{"formula": "SnSiC2", "sg": "P3m1", "case": "neutral C vacancy (site 1 of 6), 36-atom cell, from the pure elements", "xc": "PBE", "remark": "doubtful: it includes the strain energy of another functional's geometry", "formation energy [eV]": 2.86}
{"formula": "GeSi2N4", "sg": "No. 9", "case": "bismuth incorporated on the germanium sublattice, 1 out of 4", "xc": "SCAN", "remark": "doubtful: it includes the strain energy of another functional's geometry", "ΔE_sub [eV]": 5.16}